First-principles data

When a neutral Xe interstitial in Sc3PtZn3Si2 (P31m) (27-atom cell) is calculated with r2SCAN, the maximum change in position of a host atom is 2.327 Å.
When a neutral Sb interstitial in In2PSb (P3m1) (36-atom cell) is calculated with r2SCAN, the maximum change in position of a host atom is 2.359 Å.
When a neutral native Pd interstitial (Pdᵢ) in Pd₂SrSiAs (I4mm, tetragonal) (25-atom cell) is calculated with r2SCAN, the maximum change in position of a host atom is 0.429 Å.
When a neutral O interstitial (Oᵢ) in Sn₃SrCs₄Se₉ (R3, rhombohedral) (34-atom cell) is calculated with r2SCAN, the maximum change in position of a host atom is 0.393 Å.
When a neutral P-on-Pt antisite defect (PPt) (11-fold site) in CdPt₅P (P4/mmm, tetragonal) (28-atom cell) is calculated with r2SCAN, the maximum change in position of a host atom is 0.234 Å.
We ran r2SCAN on a neutral vacant O site (VO) (next to 1 Ir) in InIrSc₂O₈ (Cmmm, orthorhombic) (24-atom cell) and found that its maximum change in position of a host atom is 0.316 Å.
We ran r2SCAN on a neutral O interstitial (Oᵢ) in Fe₈Ta₃Mg (Cm, monoclinic) (36-atom cell) and found that its maximum change in position of a host atom is 0.275 Å.
When a neutral He interstitial (Heᵢ) in Nb₂Ba₃LiO₉ (P3̄m1, trigonal) (30-atom cell) is calculated with r2SCAN (remark: doubtful: the cells may differ in a second way, such as a distortion that only some of them made, so their differences needn't come from the stated change), the maximum change in position of a host atom is 0.693 Å.
We ran PBEsol on a neutral native Cs interstitial (Csᵢ) in cesium tetraiodomercurate(II) (P2₁, monoclinic) (28-atom cell) and found that its maximum change in position of a host atom is 2.109 Å.
We ran r2SCAN on a neutral Mo-on-Ta antisite defect (MoTa) (site 3 of 3) in Mo₃Ta₅ (P4/mmm, tetragonal) (32-atom cell) and found that its maximum change in position of a host atom is 0.029 Å.
We ran HSE06 on a neutral O interstitial in MgCdSSe (Cm) (36-atom cell) and found that its maximum change in position of a host atom is 0.748 Å.
When a neutral native Tl interstitial (Tlᵢ) in TlYGeBr₆ (P312, trigonal) (27-atom cell) is calculated with HSE06, the maximum change in position of a host atom is 0.321 Å.
We ran r2SCAN on a neutral Cu interstitial (Cuᵢ) in La₃SO₃ (R3̄, rhombohedral) (28-atom cell) and found that its maximum change in position of a host atom is 0.062 Å.
We ran r2SCAN on a neutral N interstitial in MoCuAl2 (Cmmm) (32-atom cell) and found that its maximum change in position of a host atom is 0.210 Å.
We ran r2SCAN on a neutral Cu interstitial in SrCa2CuF8 (P-1) (36-atom cell) and found that its maximum change in position of a host atom is 1.185 Å.
When a neutral C interstitial (Cᵢ) in SnAg₇ (Fm3̄m, cubic) (32-atom cell) is calculated with r2SCAN, the maximum change in position of a host atom is 0.352 Å.
When a neutral native Rh interstitial (Rhᵢ) in RhCdF₆ (R3̄, rhombohedral) (32-atom cell) is calculated with r2SCAN, the maximum change in position of a host atom is 1.464 Å.
We ran r2SCAN on a neutral native Nb interstitial (Nbᵢ) in ordered Ta₀.₅Nb₀.₅C (P6̄m2, hexagonal) (32-atom cell) and found that its maximum change in position of a host atom is 0.163 Å.
We ran r2SCAN on a neutral B interstitial (Bᵢ) in Cu₄Ba₃P₄ (P3̄m1, trigonal) (33-atom cell) and found that its maximum change in position of a host atom is 1.716 Å.
When a neutral native Sc interstitial (Scᵢ) in Sc₃Y₅ (P4mm, tetragonal) (32-atom cell) is calculated with r2SCAN, the maximum change in position of a host atom is 2.227 Å.
We ran r2SCAN on a neutral vacant In site (VIn) in ordered In₀.₅Al₀.₅O (R3̄m, rhombohedral) (28-atom cell) and found that its maximum change in position of a host atom is 0.060 Å.
We ran r2SCAN on a neutral H interstitial (Hᵢ) in Ag₂Mg₃Sr (P6/mmm, hexagonal) (36-atom cell) and found that its maximum change in position of a host atom is 0.110 Å.
We ran r²SCAN+D3(BJ) on a neutral Li interstitial (Liᵢ) in Hf₂S₂SeTe (P1, triclinic) (24-atom cell) and found that its maximum change in position of a host atom is 0.167 Å.
When a neutral native F interstitial (Fᵢ) in Pb₃Sr₅F (Fmmm, orthorhombic) (36-atom cell) is calculated with r2SCAN, the maximum change in position of a host atom is 0.367 Å.
We ran r2SCAN on a neutral native Fe interstitial (Feᵢ) in Fe₃ZrGe₂ (P6₃/mmc, hexagonal) (36-atom cell) and found that its maximum change in position of a host atom is 0.243 Å.
When a neutral C interstitial in trigonal BaSi2 (P-3m1) (27-atom cell) is calculated with r2SCAN, the maximum change in position of a host atom is 0.358 Å.
We ran r2SCAN on a neutral Li interstitial (Liᵢ) in InKP (C2/m, monoclinic) (36-atom cell) and found that its maximum change in position of a host atom is 0.274 Å.
We ran r2SCAN on a neutral native N interstitial (Nᵢ) in NbTi₂CrN₄ (R3m, rhombohedral) (32-atom cell) and found that its maximum change in position of a host atom is 0.261 Å.
When a neutral H interstitial in SnPtSSe3 (P3m1) (24-atom cell) is calculated with r²SCAN+D3(BJ), the maximum change in position of a host atom is 0.146 Å.
When a neutral H interstitial (Hᵢ) in GaRhHfMg (F4̄3m, cubic) (32-atom cell) is calculated with r2SCAN, the maximum change in position of a host atom is 0.261 Å.
We ran r2SCAN on a neutral O interstitial in Mg4AuSn (R-3m) (24-atom cell) and found that its maximum change in position of a host atom is 0.582 Å.
We ran HSE06 on a neutral O interstitial in BaBiBO4 (C2/m) (42-atom cell) and found that its maximum change in position of a host atom is 0.395 Å.